crystal	system	method	remark	minimum N-Hf distance between adsorbate N and surface Hf [Å]	shortest N-H···O hydrogen bond length, from adsorbate H to acceptor O [Å]	largest Δr(N–H) upon adsorption [Å]	largest change in N–N bond distance upon adsorption [Å]
N$_2$H$_4$ on the aminated (001) surface of monoclinic HfO$_2$, carrying 3.8 bridging NH$_2$ and 3.8 bridging OH groups per nm²	associative (non-dissociative) adsorption at 0.95 nm⁻²	r2SCAN+rVV10	the surface is metastable, as it has a lower form	2.44	2.06	0.006	0.001